Simulation summary

Calculations on the reaction O-H* + Ru(tmm)(CO)3 → O-Ru(CO)3(tmm·H)* (Ru(tmm)(CO)3 = tricarbonyl(trimethylenemethane)ruthenium) at a full inhibitor layer of acetylacetone (enol) (bound by Hacac + OH* → C5H7O2* + H2O; 2.8 per nm²), less one molecule per cell, on Cu2O(100) with 5.6 bridging OH/nm² (model of native copper oxide) (lateral cell area 1.43 nm², under 10 Pa of gas) with transition-state theory on HSE06-D3(BJ)//r2SCAN+rVV10 (remark: not checked against measurements; the product can fall back, so it assumes a further step that takes 1 s; with estimated vibrations) yield a log10 of the site-normalized net reaction rate in s⁻¹ at 150 °C, with competing channels neglected of -17.3, a log10 of the site-normalized net reaction rate in s⁻¹ at 250 °C, with competing channels neglected of -16.7 and a log10 of the site-normalized net reaction rate in s⁻¹ at 350 °C, with competing channels neglected of -16.2.

With r2SCAN+rVV10, we obtain for one N2 molecule in non-crystalline HfSiO4 (deepest energy well in a single cell, centered 2.97 Å from the closest atom of the undisturbed matrix, with a closest contact of 2.84 Å between N and O) (remark: not checked against measurements; a learned potential made the glass) a dissolution energy (referenced to the free gas, negative if favorable) of -0.34 eV and a zero-point energy correction to the solution energy of 0.04 eV.

Calculations on Sn–O bond cleavage in Sn(OH)3-OSn(OH)3 (SnO2 cluster model) by HO2⁻ in aqueous solution with the anion's O–O bond left intact (3 additional explicit water molecules, 1 M etchant, pathway in which the metal first binds the incoming group) with ωB97M-V/SMD//B3LYP-D4 (remark: this method missed its lab check; includes the metal's uptake of water; the metal may hold too few waters; forms with a further bridge, which can be much lower, were left out) yield a ΔG(separated reactants → reactant complex) at 25 °C of -107.5 kJ/mol, a ΔG‡(TS1) vs. separated reactants (Sn–O formation, 25 °C) of -106.9 kJ/mol, a ΔG(INT1) at 25 °C relative to separated reactants (scissile bond intact, incoming non-water ligand coordinated to the metal) of -118.5 kJ/mol, a free energy of the second transition state (2 hydrogen transfers) with respect to the isolated reactants at 25 °C of -99.0 kJ/mol, a G_rel of intermediate 2 after coordination of a new non-water ligand to the metal and before bond cleavage (25 °C, reference: separated reactants) of -123.2 kJ/mol and a Gibbs free energy change from the isolated reactants to transition state 3 (tin–oxygen bond scission) at 25 °C of -85.0 kJ/mol.

Calculations on the post-reaction complex for the gas-phase ligand metathesis SiH2Cl2 + Al(C2H5)3 → SiHCl2CH2CH3 + AlH(C2H5)2 (S = 0) with PBE0-D3(BJ)//ωB97X-D3(BJ) (remark: not checked against measurements) yield a H − H(separated reactants) at 298 K of -66.8 kJ/mol.

With RPA@r2SCAN on r2SCAN+rVV10 geometries, we obtain for wurtzite-type AlN (film orientation (0001), biaxial strain +2%, switching path: uniform, via layered hexagonal) (remark: not checked against measurements) a ferroelectric switching energy barrier of 287.3 meV per formula unit.

With r2SCAN on PBEsol geometries, we obtain for randomly placed interstitial C atoms in NiSi2 in Fm-3m (2.9 per 100 lattice sites) (remark: many defects may have changed form on relaxing) an approximate Ni share of the projected DOS at the Fermi level of 66 %, an approximate Si share of the projected DOS at the Fermi level of 33 % and an approximate C share of the projected DOS at the Fermi level of 1 %.

Calculations on H2 adsorbed on amorphous MoO3 with 4.1 OH per nm² (a model of molybdenum's native oxide), carrying the product of O-H* + MoO2Cl2 → O-MoO2Cl* + HCl (1.46 nm² cell) with r2SCAN+rVV10 (remark: one patch of a glass that a learned potential made; the precursor's own reaction is doubtful) yield a shortest adsorbate–surface H–O distance (H of the adsorbate, O of the surface) of 2.76 angstrom and a q_Bader of the adsorbed molecule of 0.00 e.

Calculations on F-doped amorphous In-Zn-O (one F_O, In:Zn = 1:3) (n-type limit (E_F at the CBM), ½F2 and ½O2 reservoirs, O site with pre-defect bonds Zn–O 1.97, 1.99, 2.06 Å and In–O 2.22 Å) with HSE06 (relaxed in HSE06) (remark: a learned potential made the glass; not checked against measurements; one site in one model) yield an E_form, charge state +1 of -1.00 eV and an E_form, charge state -1 of 2.58 eV.

Calculations on the band of the antisymmetric Ru-O stretch of O bonded to C and three Ru (mixed with the skeletal bend at Ru bonded to O and 9 Ru; 2 modes per cell) at the reacting site before the step OMe* + H* → MeOH (earlier: MeOH dissociates at a bond to H) on uncovered (0001) face of ruthenium (simulation cell of 1.0 nm²) with DFT (PBEsol) (remark: not checked against measurements) yield a per-cell infrared absorption intensity for light polarized normal to the surface of 0.3 km/mol.

With HSE06 hybrid DFT, we obtain for the point defect F_O in monoclinic hafnium dioxide (3-coordinate O site, mean O–Hf bond length 2.08 Å, spin-only moments 0 μB (charge +1) and 1 μB (charge 0)) a mass-weighted atomic displacement between the relaxed +1 and 0 charge states of 2.29 amu^½ Å and a maximum atomic displacement between charge states +1 and 0 of 0.19 angstrom.

Calculations on one Cu atom on free-standing monolayer h-BN with a single B vacancy, at 6% biaxial tension with HSE06+rVV10 on r2SCAN+rVV10 geometries (remark: not checked against measurements; leaving the opening costs more) yield an energy barrier for passing through the monolayer from the landing site of 0.19 eV.

With B2GP-PLYP-D3(BJ)//ωB97X-D3(BJ), we obtain for the gas-phase dissociative ionization e⁻ + VOF2 → VOF⁺ + F + 2 e⁻ (remark: not checked against measurements) a thermochemical threshold E_th(0 K) of 14.30 eV.

Calculations on RuCp2 adsorbed on α-cristobalite SiO2(101) with 2.4 OSiMe3 and 2.4 OH per nm² (molecular adsorbate, areal density 0.61 nm⁻²) with r2SCAN+rVV10 (remark: one of several forms of this termination) yield a d_min(Ru_ads···H_surf), nonbonded of 3.15 angstrom.

Calculations on Al(Me-amd)I adsorbed on Al/Co-terminated CoAl(110) (Me-amd: N,N'-dimethylacetamidinate) with r2SCAN+rVV10//rev-vdW-DF2 (remark: the same calculation in rev-vdW-DF2 missed its lab check; a bond is so stretched that an adsorbate may be little more than its pieces; the slab's lower magnetic state isn't used) yield a formation energy w.r.t. Al(s) + CH4(g) + NH3(g) + HI(g) + H2(g) of -0.25 eV.

Calculations on the reaction H2O(g) → OH* + H* (dissociative adsorption; OH goes to the Si atom and H to the C atom) at an atom of a step's edge and a top atom bonded to it (bare C and bare Si) on otherwise H-passivated 4H-SiC(0001) surface with bilayer-high steps (surface supercell of 2.62 nm²) with RPBE//r2SCAN+rVV10 (remark: r2SCAN+rVV10 missed its lab check on barriers) yield an energy barrier measured from the adsorbed state of 0.26 eV, an apparent barrier referenced to separated reactants of -0.42 eV and a reverse activation energy of 2.88 eV.

Calculations on a Zn atom (neighbours O at 1.91, 1.95, 2.03 and 2.05 Å; H at 1.79 Å; nearest metal Ga at 3.05 Å; 1.79 Å from the defect) at interstitial H (charge 0; as H on metal; nearest metals Zn at 1.8 Å, Zn at 2.0 Å, In at 2.3 Å, Ga at 2.7 Å and Ga at 3.1 Å) in a-InGaZnO4 obtained at a quenching rate of 270 K ps⁻¹ with LAK on r2SCAN geometries (remark: a learned potential made the glass; this form is never the stable one in HSE06) yield a N_s↑ − N_s↓ in the atom's PAW sphere of -0.015 electrons, a l = 1 projected spin population in the atom's PAW augmentation sphere of -0.010 electrons and a net spin of d character in the atom's projector augmented-wave sphere of 0.080 electrons.

With PBEsol on HSE06 geometries, we obtain for the point defect P_O in zinc(II) oxide (ZnO) (spin-1/2 center with charge 0 and roughly C1 symmetry) a N↑ − N↓ summed over all O atoms of 0.33 electrons, a N↑ − N↓ summed over all P atoms of 0.45 electrons and a N↑ − N↓ summed over all Zn atoms of 0.22 electrons.

Calculations on Li_Zn at the ISF on the (111) plane in zinc telluride (ZnTe) in F-43m (in the q = -1 charge state) with PBEsol on r2SCAN geometries (remark: not checked against measurements) yield a dopant segregation energy at the site closest to the fault plane, taken from the side of the polar fault with the lower dopant energy, negative values meaning segregation is favored of 0.000 eV.

With RPBE//r2SCAN+rVV10, we obtain for the reaction Ni(py)* + 2 Cl* → NiCl2(py)(g) (py = pyridine) at the added Ni atom (originally bonded to 4 Cl) on NiCl2(10-14) + 1 NiCl2 unit (cell area 1.44 nm²) (remark: not checked against measurements) an energy required for desorption of the etch product of 0.27 eV.

Calculations on the point defect V_Y in cubic yttrium(III) oxide in Ia-3 (charge +1, spin 1, on the Y site with 6 O at a mean 2.28 Å, about C1 symmetry, nucleus: O with 1 O at 1.32 Å and 2 Y at 2.58 to 2.62 Å, 3.84 Å from the atom with the most spin, mean of 2 alike) with PBEsol on HSE06 geometries (remark: the state is in doubt; the sign means little, as η is near 1) yield a ¹⁷O quadrupolar coupling constant C_Q of 13.6 MHz.

With r2SCAN+rVV10, we obtain for the reaction C2H3O2* + H2O → AcOH + OH* at a full inhibitor layer of acetic acid (bound by AcOH + OH* → C2H3O2* + H2O; 4.1 per nm²) on non-crystalline TiO2 with 4.1 surface OH groups per square nanometer (supercell area of 1.46 nm²) (remark: this method missed its lab check on layers' densities and losses; one patch of a glass that a learned potential made) a transition-state energy referenced to the reactants at infinite separation of -0.72 eV, a ΔE, separated reactants → adsorbed products of -0.78 eV, an overall reaction energy, separated reactants to separated products of 0.57 eV and a desorption energy of the gaseous by-product of 1.35 eV.

With rev-vdW-DF2, we obtain for Sn(NMe2)4 adsorbed on bare NiSi(010), in the setting Pnma, whose b is the shortest axis (molecular adsorbate, areal density 0.44 nm⁻²) (remark: not checked against measurements; the thin slab distorts; the surface is metastable, as it has a lower form; at best metastable, as a reacted form is lower in r2SCAN+rVV10) an energy of adsorption, negative when adsorption is favorable of -2.43 eV.

With harmonic transition-state theory on rev-vdW-DF2, we obtain for acetylacetone dissociation (Hacac* → acac* + H*) on Rh(211) (Hacac: acetylacetone (enol), acac: acetylacetonate) (remark: this method missed its lab check on barriers) a log10 of the forward rate coefficient in s⁻¹ at 200 °C of 7.2, a log10 of the forward rate coefficient in s⁻¹ at 300 °C of 8.2, a log10 of the forward rate coefficient in s⁻¹ at 400 °C of 9.0, a log10 of the reverse reaction rate per site in s⁻¹ at unit coverages and 300 °C of 4.5 and a log10 of the reaction probability per incident gas molecule at 300 °C of 0.0.

With r2SCAN ΔSCF on HSE06 geometries, we obtain for an N atom (bonded to 3 Si at 1.74 to 1.82 Å; 1.8 Å from the defect's centre; 1.8 Å into the amorphous Si3N4 from the interface at the N face (000-1) of Al0.25Ga0.75N) at a Si dangling bond (backed by three N) (charge 0; spin moment 1 μB; 1.0 Å into the amorphous Si3N4 from the interface at the N face (000-1) of Al0.25Ga0.75N) in a stack of Si3N4 on polar Al0.25Ga0.75N surfaces (remark: atoms' shifts narrowly missed their lab check; one small model of the interface; the mean of any spin-split line; includes this model's interface dipole) a N 1s core-level shift (CLS) from the mean binding energy inside the Al0.25Ga0.75N in the absence of the defect of 0.44 eV.